DFT results

* α-cristobalite SiO2(101) with 4.9 single silanols per nm², band of the wag of NH2 bonded to Hf (one mode per cell) at the reacting site after the step O-HfI3* + NH3 → O-HfI2(NH2)* + HI (earlier: HfI4 binds at O-H and loses I as HI), 1.6 nm² cell: r2SCAN+rVV10 (remark: such values missed their lab check in r2SCAN+rVV10; the product may have lower forms; less sure, as it couples to atoms that were held) vibrational frequency in the harmonic approximation 514 cm^-1, ω<sub>harm</sub> (D in place of H) 399 cm^-1